Within r2SCAN ΔSCF on r2SCAN+rVV10 geometries, a Ti atom (in C9H24N3Ti; bonded to 3 N, and to O of the surface) of the adsorbed product of the step O-H* + Ti(NEtMe)4 → O-Ti(NEtMe)3* + HNEtMe on TiO₂(001) (anatase, hydroxylated, terminal OH at 4.7 nm⁻²) (adsorbed at an areal density of 0.78/nm²) (remark: its lab check passed, but had no case like this; the real surface's full reconstruction is left out; the product may have lower forms; less sure for a transition metal in a compound) is found to have a Ti 2p3/2 CLS relative to the substrate component of -2.61 eV, a Ti 2p3/2 initial-state shift vs. the substrate line of -2.79 eV and a final-state contribution to the Ti 2p3/2 core-level shift relative to the substrate peak of 0.18 eV.
A surface Ti atom (bonded to 5 N, and to O of the adsorbate; 0.1 Å below the adsorbate-free surface's top heavy atom) beside intact adsorbed COS on bare TiN(100) (coverage 0.86 per nm²) was studied in PBEsol ΔSCF on r2SCAN+rVV10 geometries (remark: its lab check passed, but had no case like this), where its Ti 2p3/2 CLS relative to the substrate component equals 0.17 eV.
A Ti atom (bonded to 4 O, and to O of the surface) of intact adsorbed Ti(OEt)4 on hydroxylated α-Al₂O₃(0001) surface with 15.3 bridging OH groups per nm² (adsorbed at an areal density of 0.73/nm²) was studied in PBEsol ΔSCF on r2SCAN+rVV10 geometries (remark: not checked against measurements; less sure, as electrons probably drifted into a level that the hole pulls down; less sure for a transition metal in a compound), where its core-level Ti 2p3/2 binding-energy shift (relative to Ti bonded to 4 O in gaseous Ti(OEt)4) equals -0.38 eV.
Within r2SCAN ΔSCF on r2SCAN+rVV10 geometries, a Ti atom (in I3Ti; bonded to 3 I, and to 4 Mo of the surface) of reacted TiI4 (split into I3Ti (on Mo) and I (on Mo)) on bare Mo(110) surface (adsorbed at an areal density of 0.89/nm²) (remark: not checked against measurements; other products may be lower; less sure for a transition metal in a compound) is found to have a core-level Ti 2p3/2 binding-energy shift (relative to Ti bonded to 4 I in gaseous titanium tetraiodide, after adding the adsorbate-free surface's work function) of -4.82 eV, an initial-state part of the Ti 2p3/2 shift (relative to Ti bonded to 4 I in gaseous titanium tetraiodide, after adding the adsorbate-free surface's work function) of -2.12 eV and a final-state (screening) part of the Ti 2p3/2 shift (relative to Ti bonded to 4 I in gaseous titanium tetraiodide, after adding the adsorbate-free surface's work function) of -2.70 eV.
A Ti atom (in C9H21O3Ti; bonded to 3 O, and to O of the surface) of the adsorbed product of the step O-H* + Ti(OiPr)4 → O-Ti(OiPr)3* + iPrOH on hydroxylated wurtzite ZnO(101̄0) (OH_t 3.0 nm⁻², OH_br 3.0 nm⁻², H₂O 3.0 nm⁻²) (adsorbed at an areal density of 0.75/nm²) was studied in HSE06 ΔSCF on r2SCAN+rVV10 geometries (remark: not checked against measurements; the product may have lower forms; less sure, as electrons probably drifted into a level that the hole pulls down; less sure for a transition metal in a compound), where its core-level Ti 2p3/2 binding-energy shift (relative to Ti bonded to 4 O in gaseous Ti(OiPr)4) equals -0.92 eV.
Within PBEsol ΔSCF on r2SCAN+rVV10 geometries, a Ti atom (bonded to 4 F, and to 2 O of the surface) of intact adsorbed TiF4 on hydroxylated monoclinic HfO2(-111), with 2.3 terminal OH and 2.3 bridging OH per nm² (coverage 0.76 per nm²) (remark: not checked against measurements; less sure, as electrons probably drifted into a level that the hole pulls down; less sure for a transition metal in a compound) is found to have a XPS chemical shift of Ti 2p3/2 vs. Ti bonded to 4 F in TiF₄(g) of -3.18 eV.
A Ti atom (bonded to 4 Cl, and to As of the surface) of intact adsorbed TiCl4 on bare GaAs(110) (coverage 0.74 per nm²) was studied in PBEsol ΔSCF on r2SCAN+rVV10 geometries (remark: not checked against measurements; less sure, as electrons probably drifted into a level that the hole pulls down; less sure for a transition metal in a compound), where its XPS chemical shift of Ti 2p3/2 vs. Ti bonded to 4 Cl in TiCl₄(g) equals -3.74 eV.
Within r2SCAN ΔSCF on r2SCAN+rVV10 geometries, a Ti atom (in C6H18N3Ti; bonded to 3 N, and to F of the surface) of reacted Ti(NMe2)4 (split into C6H18FN3Ti (with F from the slab, with no bond to the surface) and C2H6N (on Si)) on F-terminated Si(100)-(2×1) (one F per dimer atom) (adsorbed at an areal density of 0.85/nm²) (remark: not checked against measurements; other products may be lower; less sure for a transition metal in a compound) is found to have a core-level Ti 2p3/2 binding-energy shift (relative to Ti bonded to 4 N in gaseous Ti(NMe2)4) of 1.20 eV, an initial-state part of the Ti 2p3/2 shift (relative to Ti bonded to 4 N in gaseous Ti(NMe2)4) of 2.01 eV and a final-state (screening) part of the Ti 2p3/2 shift (relative to Ti bonded to 4 N in gaseous Ti(NMe2)4) of -0.81 eV.
Within r2SCAN ΔSCF on r2SCAN+rVV10 geometries, a surface Ti atom (bonded to H and 7 Si, and to B of the adsorbate; level with the adsorbate-free surface's top heavy atom) beside intact adsorbed BH3 on clean C54-TiSi₂(001) (adsorbed at an areal density of 0.64/nm²) (remark: its lab check passed, but had no case like this; the thin slab distorts; the surface is metastable, as it has a lower form; a bond of the surface opens) is found to have a Ti 2p3/2 CLS relative to the substrate component of 0.53 eV, a Ti 2p3/2 initial-state shift vs. the substrate line of 0.96 eV and a final-state contribution to the Ti 2p3/2 core-level shift relative to the substrate peak of -0.43 eV.
A Ti atom (bonded to 4 O, and to N of the surface) of intact adsorbed Ti(OMe)4 on β-Si3N4(0001) with 6.0 NH2 and 6.0 NH per nm² (coverage 0.67 per nm²) was studied in HSE06 ΔSCF on r2SCAN+rVV10 geometries (remark: not checked against measurements; less sure, as electrons probably drifted into a level that the hole pulls down; less sure for a transition metal in a compound), where its core-level Ti 2p3/2 binding-energy shift (relative to Ti bonded to 4 O in gaseous Ti(OMe)4) equals -1.30 eV.
Within RPBE ΔSCF on r2SCAN+rVV10 geometries, a Ti atom (bonded to 4 I, and to 4 Ir of the surface) of intact adsorbed TiI4 on bare Ir(111) surface (adsorbed at an areal density of 0.98/nm²) (remark: not checked against measurements; partly dissociated, with a bond stretched by over 18%; at best metastable, as a reacted form is lower; less sure for a transition metal in a compound) is found to have a core-level Ti 2p3/2 binding-energy shift (relative to Ti bonded to 4 I in gaseous titanium tetraiodide, after adding the adsorbate-free surface's work function) of -2.95 eV.